Within rev-vdW-DF2, BHF2* → BHF* + F* on Mo(321) is found to have a transition-state F–B bond length for the bond being broken of 1.74 Å, a ν‡ (magnitude of the imaginary frequency, fixed slab) of 237 1/cm, a net atomic Bader charges summed over the adsorbate in the transition state of -0.91 e and a ZPE correction to the forward barrier of -0.03 eV.